{"compound": "tetragonal Ta4Nb4Pt", "space_group": "#139", "method": "r2SCAN", "shear modulus [GPa]": 70.5, "Young's modulus [GPa]": 190, "Poisson ratio": 0.35, "density [g/cm³]": 13.5, "hydrostatic bulk modulus [GPa]": 206, "universal anisotropy index": 0.03}